Calculated properties

Calculations on Zn4SnSb (P4/mmm) with DFT (LDA) yield a heat of formation of 0.1 eV per atom.
With DFT (LDA), we obtain for Ta4NiAl intermetallic (I422, No. 97) a heat of formation of -0.2 eV per atom.